Simulation summary

IrSi (iridium monosilicide) (P2_1/c, No. 14), (010) face, 6.8-Å-thick slab / PBEsol / density of states N(E) averaged over approximately EF ± 0.2 eV: 0.358 states/eV per atom
TaNb2MoS8 (Pmm2, No. 25), neutral S vacancy defect (site 2 of 4), supercell of 24 atoms / r2SCAN+D3(BJ) / avg. 1NN radial relaxation around the defect (+ outward, − inward): 0.131 Å / maximum atomic displacement in the host lattice: 0.374 Å
Pb4Cd2Se3Te3 (Cm, No. 8), In substituting for Pb (site 2 of 4), site fraction 1/12 / AM05 (remark: doubtful: it includes the strain energy of another functional's geometry) / substitution energy E_sub: 0.37 eV
Ca4MgAg3 (P4/mmm), neutral O interstitial, 32-atom cell / SG4 / density of states N(E) averaged over approximately EF ± 0.4 eV: 0.687 states/eV per atom
Sr2Pt4Ga3Sb (P-4m2, No. 115), neutral Sb antisite on the Ga site (5-fold site), supercell of 30 atoms / HSE12s / density of states N(E) averaged over approximately EF ± 0.4 eV: 0.327 states/eV per atom
W3Ru (Pm-3n, No. 223) / LDA / density of states N(E) averaged over approximately EF ± 0.4 eV: 0.967 states/eV per atom
In2O3 (indium(III) oxide) (R-3, No. 148), (11-20) face, 8.3-Å-thick slab / HSE06 / calculated band gap: 2.45 eV; vs measured: bulk In2O3 (Ia-3): band gap = 2.8 eV (indirect)
Sc3In3TiSe8 (R-3m, No. 166), P substituting for Se (next to 2 Sc and 1 Ti), 3.12% P substitution / PBEsol / calculated gap between the highest occupied and lowest unoccupied levels: 0.000 eV
Ru2AlP (Cmcm) / r2SCAN / formation energy per atom: -0.67 eV/atom
Ba8Sb3AsH4 (I4mm, No. 107) / mBEEF (remark: doubtful: it includes the strain energy of another functional's geometry) / formation energy referenced to the P4/nmm phases of Ba2SbH and Ba2AsH: 5.448 meV per atom
1T-vanadium diselenide (P-3m1, No. 164) / rVV10 / lattice constant a: 3.416 Å / cell length c: 6.177 Å; vs measured: a = 3.355, c = 6.134 Å (CdI2 type)
MnFe2Co3 (P4/mmm, No. 123), (110) face, 8.0-Å-thick slab / PBEsol / work function φ: 4.94 eV
La3GaO (C2/m) / HISS / density of states N(E) averaged over approximately EF ± 0.2 eV: 0.608 states/eV per atom
In4GaAs3N2 (C2/m, No. 12) / r2SCAN / mean nearest-neighbour (NN) distance of nitrogen for a coordination number of 6: 2.517 Å / mean nearest-neighbour (NN) distance of arsenic for a coordination number of 6: 2.764 Å
Ti2Mo2S7Te (P3m1, No. 156), Bi substituting for Ti (3-fold site), site fraction 1/8 / HSE06+D3(BJ) (remark: doubtful: it includes the strain energy of another functional's geometry) / substitution energy E_sub: 4.67 eV
Bi2Se3 (bismuth(III) selenide) (P2_1/m, No. 11), (100) face, 7.2-Å-thick slab / HSE06 / conduction band minimum below the vacuum level: 4.36 eV
K2N2F (C2/m, No. 12), (010) face, 7.6-Å-thick slab / PBEsol / density of states N(E) averaged over approximately EF ± 0.2 eV: 0.593 states/eV per atom
η-Ti4Cu2O, Ir substituting for Cu, site fraction 1/8 / r2SCAN / density of states N(E) averaged over approximately EF ± 0.4 eV: 0.692 states/eV per atom / spin polarization P close to the Fermi level: -10.49 % / net spin magnetization integrated over the cell: 6.34 μ_B / largest local spin magnetic moment μ_spin: 0.470 μ_B
Na2In2GeSe6 (Cc), Sb substituting for Ge, 1 in 4 / r2SCAN (remark: doubtful: it includes the strain energy of another functional's geometry) / substitution energy E_sub: 1.50 eV
MgNi4Ga3 (R-3m, No. 166), Al substituting for Ga (8-fold site), site fraction 1/12 / r2SCAN / density of states N(E) averaged over approximately EF ± 0.4 eV: 0.470 states/eV per atom
Ag2HgGeS3Te (Cm, No. 8) / PBEsol / modulus of rigidity (Hill average): 15.80 GPa / modulus of elasticity (Hill average): 42.71 GPa / Poisson's ratio (Hill): 0.352 / polycrystalline longitudinal elastic wave velocity vl: 3.358 km s⁻¹ / transverse acoustic velocity vT in polycrystalline form: 1.606 km s⁻¹ / Debye characteristic temperature from elastic data: 186.0 K
YAuBi2 (P4/mmm, No. 123), In substituting for Bi, site fraction 1/16 / PBEsol / substitution energy E_sub: -0.09 eV
Hf5NbRh4 (P4/mmm, No. 123), (110) face, 9.3-Å-thick slab / HSE06 (remark: doubtful: it includes the strain energy of another functional's geometry) / surface formation energy: 1.74 J/m²
Y3RhPd2InSn2 (Amm2), (010) surface, 19.9 Å film / r2SCAN (remark: doubtful) / density of states N(E) averaged over approximately EF ± 0.2 eV: 0.410 states/eV per atom